- electron-impact dissociative attachment of CrOF₄ gas forming CrOF₃ and F⁻: B2GP-PLYP-D3(BJ)//ωB97X-D3(BJ) (remark: not checked against measurements; the double hybrid and the other functionals disagree; spin-contaminated) thermodynamic energy threshold E_thr at 0 K 0.69 eV
- gaseous GaCl2(NSi2H6), name: dichloro(disilylamido)gallium: CCSD(T)//ωB97X-D3(BJ) ionization energy without geometry relaxation 10.20 eV
- α-cristobalite SiO2(101) with 4.9 single silanols per nm², C atom (in C4H8O; bonded to 3 H and C) of reacted butanal (turned into C4H9O2 (with OH from the slab, on Si)), coverage 0.61 per nm²: PBEsol ΔSCF on r2SCAN+rVV10 geometries (remark: its lab check passed, but had no case like this; other products may be lower) C 1s core-level binding energy (CLBE, from the surface's pre-adsorption vacuum level, aligned to one measured peak) 290.12 eV
- β-Si3N4(0001) with 6.0 NH2 and 6.0 NH per nm², band of the symmetric C-H stretch of CH3 bonded to Si (one mode per cell) at the reacting site after the step N-H* + SiMe2(NMe2)2 → N-SiMe(NMe2)2* + CH4, 1.5 nm² cell: rev-vdW-DF2 (remark: such values missed their lab check in r2SCAN+rVV10; the product may have lower forms) ω_harm 2925 cm⁻¹
- CrB-type NiB, geometry optimized at the r²SCAN level, axis convention a < c < b: GGA-PBEsol areal ballistic conductance for transport normal to the (111) plane 0.667 ×10¹⁵ S/m²
- tetragonal ZrO₂ in P42/nmc with Ce on 12.5% of cation sites, dopants filling adjacent cation planes in sequence, normal to c of the polar phase, unstrained Zr₂₈Ce₄O₆₄ supercell: r2SCAN+rVV10 shortest lattice parameter of the pseudocubic cell 5.127 Å, middle pseudocubic lattice parameter 5.132 Å, long-axis lattice parameter of the pseudocubic cell 5.232 Å
- single C atom inserted into amorphous WSi₂, in one cell, at the highest saddle of the easiest endless path, with nearby atoms Si 1.84, W 1.97, W 2.18, W 2.45 Å away, without zero-point energy: PBEsol on rescaled r2SCAN geometries (remark: not checked against measurements; a cell of the glass isn't fully settled; for H in metallic glasses such barriers are mostly above the measured ones; a learned potential made the glass) activation energy of permeation (per atom, from diamond) 2.49 eV, diffusion barrier 2.41 eV
- 4H-SiC (space group P63mc), Mg on Si's site next to interstitial H, 4H polytype, charge -1, Cs symmetry, local vibrational mode: the 3rd highest of 3, a bend or wag of H across its bond to C, in a phonon gap: r²SCAN fractional contribution of the defect's hydrogen atom to the kinetic energy of the mode 0.43, fraction of the mode's kinetic energy on a nearby C atom 0.07, angle of the mode eigenvector to the crystallographic c axis at the defect's hydrogen atom 90 deg